First-principles data

Si (Fd-3m), Bi on Si's site at the Frank partial of interstitial type, Burgers vector 1/3⟨111⟩, line along ⟨110⟩, fault plane (111), core structure: 5/7 ring, with every atom fourfold, one defect per 15.4 Å of line / r²SCAN / shortest interatomic distance to Bi at the core in charge state +1 2.66 Å / net atomic charge of Bi at the dislocation core from Löwdin population analysis, charge state +1 0.25 e / distance of the lowest-energy site from the dislocation core centre, charge state +1 3.6 Å / excess Voronoi cell volume in the defect-free core at its preferred segregation site (charge state +1) 10.2 %
an extra Bi atom in organosilicate glass (SiCOH) with one methyl group to each Si, charge -1, mean over cells' lowest sites / r²SCAN (remark: this method missed its lab check; the glass is a bond-switching model) / nearest-neighbor distance of Bi 2.32 Å